Simulation summary

formula & space group & system & theory & remark & result \\
\hline
W & Im-3m & ordered alloy with Cd on 1 of 16 W sites, neutral W15Cd cell of symmetry Pm-3m, in tension along [100], other stresses relaxed & r2SCAN & - & strain energy at 1% tensile strain 1.8 meV/atom; strain energy at 2.5% tensile strain 10.9 meV/atom; strain energy at 5% tensile strain 40.6 meV/atom; strain energy at 7.5% tensile strain 84.0 meV/atom; strain energy at 10% tensile strain 135.3 meV/atom; strain energy at 12.5% tensile strain 189.5 meV/atom \\
zinc blende ZnS doped with 8.33% Cd on the cation sites & - & stress-free, one quasi-random Zn44Cd4S48 cell & PBEsol & not checked against measurements & unit-cell dimension a 5.394 Å \\
amorphous In-Ga oxide (In:Ga = 1:5) & - & O atom (bonded to 3 Ga; 2.84 Å from the defect) (the lower in coupling of 2 such) at an O vacancy with two H 3.9 and 4.1 Å away (charge 0; as two H on metals; the missing O was bonded to 3 Ga; the metals nearest to the vacant site are Ga at 2.1 Å, Ga at 2.1 Å, Ga at 2.8 Å, Ga at 2.9 Å and Ga at 2.9 Å) & r2SCAN & such values missed their lab check; a learned potential made the glass; includes a lasting rearrangement of the glass & ¹⁷O NMR quadrupolar coupling parameter C_Q 4.83 MHz; quadrupole asymmetry parameter η 0.20 \\
gas-phase dissociative electron attachment e⁻ + SiCpF3 → SiCpF2⁻ + F & - & - & CCSD(T)//ωB97X-D3(BJ) & not checked against measurements & thermochemical threshold at 0 K 4.81 eV \\
α-cristobalite SiO₂(101) surface with 4.9 single silanol groups/nm² & - & reaction O-Sn(NMe2)3* + H2 → O-SnH(NMe2)2* + HNMe2 (co-reactant's ligand exchange; following O-H* + Sn(NMe2)4 → O-Sn(NMe2)3* + HNMe2; the grafted Sn is bonded to one O of the surface), 1.63 nm² cell & HSE06-D3(BJ)//r2SCAN+rVV10 with a CCSD(T) cluster correction & r2SCAN+rVV10 missed its lab check on barriers & reaction barrier with respect to the adsorbed initial state 1.03 eV; saddle-point energy relative to the reactant asymptote 0.91 eV; reverse activation energy relative to the adsorbed products 1.42 eV; overall energy barrier including desorption (largest rise from any state to a subsequent one) 1.03 eV \\
pristine surface of amorphous Al₂O₃ & - & surface Al atom (bonded to 5 O; 3.0 Å below the adsorbate-free surface's top heavy atom) beside reacted InMe3 (split into C2H6In (on O) and CH3 (on Al)), coverage 0.90 per nm² & HSE06 ΔSCF on r2SCAN+rVV10 geometries & its lab check passed, but had no case like this; one small patch, and a learned potential made the glass; its calibration, in a metal, may not carry over; other products may be lower & Al 2p3/2 core ionization energy (relative to the vacuum level of the surface with no adsorbate, calibrated using one experimental peak) 80.01 eV \\
β-Ga2O3 & C2/m & Se on O's site, charge +2, on the O site with 3 Ga at 1.84 to 1.94 Å & r2SCAN & such values missed their lab check, which had only other elements & initial-state Ga 2p ΔBE referenced to the defect-free host (1 atom, distance to defect center 2.4 Å, algebraic minimum over 2 nonequivalent sites at that distance) 0.93 eV; Ga 2p BE shift vs. defect-free bulk in the initial-state approximation (single atom 2.4 Å from the defect centre, higher-valued of 2 environments at this distance) 1.26 eV; initial-state Ga 2p core-level binding energy shift relative to the pristine crystal for an atom 2.7 Å from the defect center 1.14 eV; initial-state Ga 2p core-level binding energy shift relative to the pristine crystal for an atom 3.0 Å from the defect center 1.02 eV; initial-state Ga 2p ΔBE referenced to the defect-free host (1 atom, distance to defect center 3.1 Å, algebraic minimum over 2 nonequivalent sites at that distance) 0.70 eV; Ga 2p BE shift vs. defect-free bulk in the initial-state approximation (single atom 3.1 Å from the defect centre, higher-valued of 2 environments at this distance) 1.01 eV \\
Co2Si & Pnma & randomly placed Si vacancies, 3.1 per 100 lattice sites, or 9% of the Si sites, begun with parallel moments, atoms at rest, averaged over directions & PBEsol + Kubo-Greenwood & may be somewhat high, as the method gives the perfect crystal a resistivity too; unreliable and perhaps mostly an artifact, as the method gives even the perfect crystal a sizable resistivity; the host has few or slow carriers, so it may be off severalfold; any ferromagnetism of this host is weak, and may not be real & ρ_0↑ (↑ = spin parallel to the starting moments) 130 uOhm cm; spin-down residual resistivity (spin antiparallel to the initial moments) 280 uOhm cm \\
ordered Ga₀.₅Al₀.₅Sb & #115 & C at the Ga position (CGa), an ordered alloy, in the growth that favours it most, with chemical potentials relative to the elements of 0 eV for C and -0.41 eV for Ga & r2SCAN+rVV10 with HSE06 band edges & not checked against measurements & E_form at the VBM (q = 0) 4.16 eV; E_form at the VBM (q = -1) 5.05 eV \\
a-InZnO (In:Zn = 2:1) & - & In atom (bonded to 5 O; 2.87 Å from the defect) at interstitial H (charge +1; as a hydroxyl; nearest metals Zn at 2.4 Å, Zn at 2.6 Å, In at 2.7 Å, In at 2.9 Å and In at 2.9 Å) & r2SCAN & not checked against measurements; a learned potential made the glass; without the cell's charged background, about 0.2 eV higher per unit of positive charge; with the core hole its sign may differ & In 1s binding energy shift in the initial-state approximation, relative to the In mean in the pristine film 0.12 eV; initial-state In 1s core-level binding energy shift relative to the same atom in the defect-free structure 0.02 eV \\
orthorhombic (Pca2_1) Hf₀.₅Zr₀.₅O₂(001) ferroelectric capacitor with V(111) electrodes at zero bias & - & 8 cation planes thick, ordered alloy, bcc V strained to fit the film, abrupt single-domain model, polarization counted from cubic fluorite & RPBE on r2SCAN+rVV10 geometries & not checked against measurements; an electrode reconstructed & through-thickness electric field in the film (positive along P, negative against it) 1.2 MV/cm \\
Ge substituting for one Ni atom at a depth of 0.1 Å in Ni/Si-terminated NiSi(010) & - & axes b < a < c, Ge relaxes off the site & RPBE on rescaled rev-vdW-DF2 geometries & the same calculation in rev-vdW-DF2 missed its lab check on pure metals & formation energy of substitutional Ge on the Ni site, referenced to solid Ge and ferromagnetic solid Ni 0.64 eV; segregation energy E_seg with respect to the same type of site at a depth of 5.0 Å (negative if this site is favoured) -2.42 eV \\
fluorine-on-oxygen substitutional defect in InGaZnO₄ (amorphous, low density, 5.24 g/cm³) & - & at an O site originally bonded to Ga at 1.87 Å, In at 2.11 Å, In at 2.15 Å & HISS & a learned potential made the glass; not checked against measurements; one site in one model; one of its charges may have a lower form; it settled at another place or with other bonds; in a larger cell the conduction band may take its electrons & (−/+) level's depth below the conduction band minimum -0.55 eV \\
cubic zinc selenide & - & Fe at the Zn position (FeZn), net spin 5 μB at charge +1 and 4 μB at charge 0 & HSE06 & such values missed their lab check & emission FWHM at 0 K for electron capture in charge state +1 0.19 eV \\
cubic Y2O3 & Ia-3 & interstitial H next to interstitial H, charge -1, spin 1/2, about C3 symmetry, nucleus: Y with 6 O at 2.29 Å and 1 H at 2.49 Å, 2.49 Å from the atom with the most spin & DD-PBE0 on HSE06 geometries & this charge is never the stable one; the isotropic part lacks core polarization & ⁸⁹Y Fermi contact coupling a_iso 6.79 MHz; A_dip(⁸⁹Y) (A∥ = A_iso + 2A_dip) -0.50 MHz \\
a-InGaZnO (In:Ga:Zn = 3:2:1) & - & Ga atom (neighbours O at 1.83, 1.83, 1.86 and 1.92 Å; nearest metal Zn at 2.90 Å; 2.47 Å from the defect) at interstitial H (charge +1; as a hydroxyl; nearest metals Ga at 2.5 Å, In at 2.6 Å, Ga at 2.6 Å, In at 2.7 Å and In at 2.8 Å) & r2SCAN & not checked against measurements; a learned potential made the glass; without the cell's charged background, about 0.2 eV higher per unit of positive charge; with the core hole its sign may differ & Ga 1s binding energy shift in the initial-state approximation, relative to the Ga mean in the pristine film -0.11 eV; initial-state Ga 1s core-level binding energy shift relative to the same atom in the defect-free structure 0.42 eV \\
the aqueous oxidation of the Si-C bond of Si(OH)F2-CH3 (a cluster model of a low-k organosilicate) by HO2⁻ & - & 3 further explicit waters, etchant at 1 mol/L, multistep oxidation & r2SCAN-D4/SMD//B3LYP-D4 & this method missed its lab check & relative Gibbs energy of the pre-reactive complex (25 °C, separated reactants as zero) -22.2 kJ mol⁻¹; activation free energy from the separated reactants to the first transition state (Si–O bond formation) at 25 °C 17.5 kJ mol⁻¹; Gibbs free energy change for forming the intermediate adduct from the separated reactants at 25 °C -10.1 kJ mol⁻¹; Gibbs energy of the second transition state relative to the separated reactants (C-O forms, Si-C breaks and O-O breaks, 25 °C) 33.8 kJ/mol; Gibbs free energy of the product complex relative to the separated reactants at 25 °C -357.5 kJ mol⁻¹ \\
B1 magnesium oxide & - & C at the O position (CO), net spin 2 μB at charge 0 and 1 μB at charge -1 & HSE06 & the carrier changes its orbital on the way; such barriers missed their lab check, and real ones can be far lower & Marcus electron-capture barrier, q = 0 0.54 eV; non-radiative hole-capture barrier by Marcus theory, starting from charge state -1 1.33 eV \\
monoclinic hafnium oxide & #14 & Si-vacancy pair (SiHf–VO), on the O site with 3 Hf neighbours at a mean 2.08 Å, net spin 1 μB at charge +1 and 0 μB at charge 0, in a metastable form at charge 0 & HSE06 & one charge is never the lowest (negative U); such barriers missed their lab check, and real ones can be far lower & classical barrier for electron capture at charge state +1 (configuration-coordinate diagram) 0.00 eV; Marcus electron-capture barrier, q = +1 0.01 eV \\
AuAl & #11 & O-vacancy pair (Oᵢ–V_Al), vacancy on the 2e Al site whose nearest neighbor is Au at 2.61 Å, cell with β = 92° & RPBE + defect scattering theory & not checked against measurements; only metastable, as the same atoms are lower as a pair & isotropic average of the dilute-limit defect resistivity per at.% 27.6 μΩ cm per at.% \\
V_Si near the Si₂N₂O/Si(001) interface & - & 5.0 Å into the Si from interface 2, at a site bonded to 4 Si & TASK & one site in one model; one charge is only metastable; a nearby site is lower; a lower state of another sort isn't counted; its rebonding leaves an atom further out short of a bond; not converged with the cell's size; the same calculation in HSE06 missed its lab check & (+2/+1) charge transition level above the Si VBM -0.32 eV; (+1/0) charge transition level above the Si VBM -0.46 eV \\
Fe₂O₃ bulk phase & R-3c & etch reaction 1/2 Fe2O3(s) + 3 Hhfac(g) → Fe(hfac)3(g) + 1.5 H2O(g) & ωB97M-V//r2SCAN+rVV10 & only r2SCAN+rVV10 has a lab check's verdict; another spin state is close in energy & ΔE_overall per atom removed -0.30 eV \\
gas-phase reaction HfI₄ + H₂O₂ → Hf(OOH)I₃ + HI & - & - & transition-state theory with Eckart tunneling on CCSD(T)//ωB97X-D3(BJ) & the same calculation in ωB97M-V missed its lab check on rates; its basis overbinds saddles with such heavy atoms, so the barrier is probably too low & log10 k_HPL at 100 °C (k in cm³/molecule/s) -14.1; log10 k_HPL at 200 °C (k in cm³/molecule/s) -14.0; log10 k_HPL at 300 °C (k in cm³/molecule/s) -14.0; log10 k_HPL at 400 °C (k in cm³/molecule/s) -13.9 \\
antipolar Pbca-ZrO₂ with 3.12% of the host cations replaced by beryllium and 1.56% of the oxygen sites left vacant to compensate & - & clamped to the polar phase's (111) plane at +2% biaxial strain, in its own lowest orientation, one quasi-random Zr31BeO63 cell & r2SCAN & not checked against measurements & film energy relative to the polar orthorhombic phase (Pca2_1) film 21.3 meV per formula unit \\